DFT results

Crystal	Space group	System	Functional	Result
ordered Hf<sub>0.5</sub>Zr<sub>0.5</sub>N	Pmmn, orthorhombic	(100) face, thickness t = 7.9 Å	GGA-PBEsol	surface energy 2.83 J/m2
SrCaSbI	P4/mmm, tetragonal	-	r²SCAN+D3(BJ)	lowest optical phonon at the zone centre (negative if imaginary) 37.42 cm⁻¹